Within r2SCAN meta-GGA, a Ga atom (bonded to 5 O at 1.80 to 2.22 Å) in amorphous Ga2O3 (pristine, quenched model 4) (remark: such values missed their lab check; a learned potential made the glass) is found to have a ⁷¹Ga quadrupole coupling constant (C_Q) of -29.3 MHz and an asymmetry parameter η of the electric field gradient tensor of 0.59.

A Ga atom (bonded to 4 O; 3.94 Å from the defect) at an O vacancy holding one H (charge -1; as H on metal; the missing O was bonded to 2 In and 2 Zn; nearest metals In at 1.5 Å, In at 2.1 Å, Zn at 2.5 Å, Zn at 2.6 Å and Ga at 3.9 Å) in amorphous InGaZnO4 of low density (5.24 g/cm³) was studied in r2SCAN meta-GGA (remark: such values missed their lab check; a learned potential made the glass; metals trap two of the electrons, and in HSE06 such forms are almost never as stable as charge +1), where its ⁷¹Ga quadrupole coupling constant (C_Q) equals 11.5 MHz and its asymmetry parameter η of the electric field gradient tensor equals 0.05.

A Ga atom (bonded to 6 O; to 5 O without the defect; 3.80 Å from the defect) at an O vacancy holding one H (charge +1; as H on metal; the missing O was bonded to 1 In, 1 Ga and 1 Zn; nearest metals Ga at 1.8 Å, In at 2.1 Å, Zn at 2.5 Å, Ga at 2.8 Å and Zn at 3.4 Å) in amorphous In-Ga-Zn oxide (In:Ga:Zn = 1:2:1) was studied in r2SCAN meta-GGA (remark: such values missed their lab check; a learned potential made the glass), where its ⁷¹Ga quadrupole coupling constant (C_Q) equals 4.4 MHz and its asymmetry parameter η of the electric field gradient tensor equals 0.57.

A Ga atom (bonded to 4 O; 3.81 Å from the defect) at an O vacancy (charge 0; the missing O was bonded to 3 Ga; nearest metals Ga at 1.5 Å, Ga at 1.6 Å, Ga at 2.3 Å, In at 3.1 Å and Ga at 3.4 Å) in amorphous ternary oxide containing indium and gallium in a mole ratio of 1 to 5 was studied in r2SCAN meta-GGA (remark: such values missed their lab check; a learned potential made the glass), where its ⁷¹Ga quadrupole coupling constant (C_Q) equals -21.8 MHz and its asymmetry parameter η of the electric field gradient tensor equals 0.41.

A Ga atom (bonded to 4 O; 2.52 Å from the defect) at an O vacancy holding one H (charge +1; as H on metal; the missing O was bonded to 2 In, 1 Ga and 1 Zn; nearest metals In at 2.1 Å, Zn at 2.2 Å, In at 2.2 Å, Ga at 2.5 Å and Zn at 3.0 Å) in amorphous mixed oxide of indium, gallium and zinc in the atomic proportions 2:1:1 was studied in LAK on r²SCAN geometries (remark: such values missed their lab check; a learned potential made the glass), where its ⁷¹Ga quadrupole coupling constant (C_Q) equals 19.6 MHz.

A Ga atom (bonded to 4 O at 1.78 to 1.96 Å) in amorphous mixed oxide of indium, gallium and zinc in the atomic proportions 3:1:1 (pristine, quenched model 3) was studied in LAK on r²SCAN geometries (remark: such values missed their lab check; a learned potential made the glass), where its ⁷¹Ga quadrupole coupling constant (C_Q) equals 24.3 MHz.

Within LAK on r²SCAN geometries, a Ga atom (bonded to 4 O; 3.89 Å from the defect) at an O vacancy (charge +2; the missing O was bonded to 2 Ga and 1 Zn; nearest metals Ga at 2.3 Å, Zn at 2.7 Å, Ga at 3.2 Å, Ga at 3.4 Å and Zn at 3.5 Å) in amorphous mixed oxide of indium, gallium and zinc in the atomic proportions 1:3:2 (remark: such values missed their lab check; a learned potential made the glass) is found to have a ⁷¹Ga quadrupole coupling constant (C_Q) of -24.6 MHz.

A Ga atom (bonded to 4 O at 1.85 to 1.94 Å) in amorphous ternary oxide containing indium and gallium in a mole ratio of 1 to 1 (pristine, quenched model 1) was studied in r²SCAN with semicore states (remark: such values missed their lab check; a learned potential made the glass; the sign means little, as η is near 1), where its ⁷¹Ga quadrupole coupling constant (C_Q) equals -12.7 MHz.